Calculated properties

V_O–H complex near the a-HfO₂/a-In₃GaZn₂O₈ interface, in the amorphous HfO₂, 5.1 Å away from interface 1; TASK (remark: one site in one model; shallow levels aren't counted; the passivant doesn't stay bonded at the defect); stable charge state q at EF = EV (amorphous In₃GaZn₂O₈): 3 e; q(EF = E_CBM), a-In₃GaZn₂O₈: 1 e
dissociative (e,2e) reaction of gas-phase LaCl₂(NCO) leading to neutral LaCl(NCO) and the Cl⁺ ion; PBE0-D3(BJ)//ωB97X-D3(BJ) (remark: not checked against measurements); thermochemical onset at 0 K: 18.22 eV